Task: estimate the DD-PBE0 on HSE06 geometries result for a defect pair of a missing O atom and a Sr atom occupying a Hf lattice site (v_O–Sr_Hf) in m-HfO₂ (charge -1, spin 1/2, on the O site with 3 Hf at a mean 2.08 Å, about C1 symmetry, nucleus: Sr with 6 O at 2.27 to 2.54 Å, part of the defect, 3.74 Å from the atom with the most spin) (remark: the isotropic part lacks core polarization).
Answer: ⁸⁷Sr Fermi contact constant a -61.7 MHz and ⁸⁷Sr anisotropic hyperfine coupling b (A∥ = a + 2b) -6.82 MHz